DFT results

Task: estimate the r²SCAN result for Hf₂BO in Fd3̄m.
Answer: formation energy from the elements -1.7 eV atom⁻¹

Q: What does r2SCAN+rVV10 give for Cs₂HfS₄ in Pbca?
A: The formation energy from the elements is -1.6 eV atom⁻¹.

Q: What does r²SCAN give for Mg₂AlGe₂P₅ in C222₁?
A: The formation energy from the elements is -0.5 eV atom⁻¹.

Task: estimate the r²SCAN result for Sc₂NiGa in Fm3̄m.
Answer: formation energy from the elements -0.6 eV atom⁻¹

Q: What does r²SCAN give for NaLa₂Lu₃ in P3̄m1?
A: The formation energy from the elements is 0.1 eV atom⁻¹.

Q: What does r²SCAN give for KY2Th6Al14Te2 in R-3m?
A: The formation energy from the elements is -0.7 eV atom⁻¹.

Q: What does r2SCAN+rVV10 give for Hg₂CdS₃ in Cmc2₁?
A: The formation energy from the elements is -0.4 eV atom⁻¹.

Task: estimate the r²SCAN result for ordered PtCd₀.₅Zn₀.₅ in P4/mmm.
Answer: formation energy from the elements -0.5 eV atom⁻¹

Q: What does r²SCAN give for thiospinel CuZr₂S₄?
A: The formation energy from the elements is -1.5 eV atom⁻¹.

Q: What does r2SCAN+rVV10 give for Y₅SnTe₄ in I4/m?
A: The formation energy from the elements is -1.5 eV atom⁻¹.

Q: What does r²SCAN give for Sr₃InN₃ in P6₃/m?
A: The formation energy from the elements is -0.6 eV atom⁻¹.

Task: estimate the r²SCAN result for Mn₂CoNiGe₂ in P2₁/m.
Answer: formation energy from the elements -0.3 eV atom⁻¹

Q: What does r²SCAN give for langasite-type La₃Ga₅HfO₁₄?
A: The formation energy from the elements is -2.9 eV atom⁻¹.

Q: What does r²SCAN give for AuTiRuO6 in P2/m?
A: The formation energy from the elements is -1.4 eV atom⁻¹.

Q: What does r²SCAN give for Ca₃ZnO₄ in P2/m?
A: The formation energy from the elements is -2.8 eV atom⁻¹.

Task: estimate the r²SCAN result for Ba₂SnB₆O₁₂ in R3̄.
Answer: formation energy from the elements -2.6 eV atom⁻¹

Task: estimate the HSE result for LiAgCd₂Ga₂S₆ in Pc.
Answer: formation energy from the elements -0.8 eV atom⁻¹

Q: What does r²SCAN give for inverse perovskite Sr₃PbN?
A: The formation energy from the elements is -0.8 eV atom⁻¹.

Task: estimate the r²SCAN result for Na₂Mg₅Al₁₈O₃₂F₂ in R3̄m.
Answer: formation energy from the elements -3.2 eV atom⁻¹

Q: What does r2SCAN+rVV10 give for K₉HC₁₃O(OH)₈ in P1̄?
A: The formation energy from the elements is -1.0 eV atom⁻¹.

Q: What does r²SCAN give for BiTa₃O₉ in P2₁/m?
A: The formation energy from the elements is -2.8 eV atom⁻¹.

Task: estimate the GGA-PBEsol result for La₆Ce₃N₁₀ in C2/m.
Answer: formation energy from the elements -1.3 eV atom⁻¹

Task: estimate the GGA-PBEsol result for PbZn₆Pd₇F₄₂ in R3̄.
Answer: formation energy from the elements -1.7 eV atom⁻¹

Task: estimate the r²SCAN result for Mo₂Sb₂O₁₁ in P1̄.
Answer: formation energy from the elements -1.7 eV atom⁻¹

Q: What does r²SCAN give for Y₅Ni₈Cu₄ in Imm2?
A: The formation energy from the elements is -0.3 eV atom⁻¹.

Q: What does r²SCAN give for Nb6RhGa in Pm-3?
A: The formation energy from the elements is -0.3 eV atom⁻¹.

Task: estimate the r2SCAN+rVV10 result for CrAs in P6₃/mmc.
Answer: formation energy from the elements -0.4 eV atom⁻¹

Task: estimate the r2SCAN+rVV10 result for TiSeS in P-3m1.
Answer: formation energy from the elements -1.4 eV atom⁻¹

Task: estimate the HSE result for SrRu₂As₂ in I4/mmm.
Answer: formation energy from the elements -0.8 eV atom⁻¹

Q: What does r²SCAN give for Sc₂Ti₃Ge₄ in Pnma?
A: The formation energy from the elements is -0.9 eV atom⁻¹.

Task: estimate the r²SCAN result for Cs₂Zr₇Ta₂C₆Bi₄ in R3̄.
Answer: formation energy from the elements -0.8 eV atom⁻¹

Task: estimate the r2SCAN+U result for Cu₃HfTa₃O₁₁ in C2/c.
Answer: formation energy from the elements -2.6 eV atom⁻¹